Computed values

C<sub>10</sub>H<sub>8</sub>N<sub>14</sub>Zn (P-1)
functional: r2SCAN+rVV10
d<sub>NN</sub>(C–H): 1.08 angstrom
nearest-neighbour spacing d(N–N): 1.13 angstrom
d<sub>NN</sub>(C–N): 1.34 angstrom
nearest-neighbour spacing d(C–C): 1.38 angstrom
d<sub>NN</sub>(Zn–N): 2.11 angstrom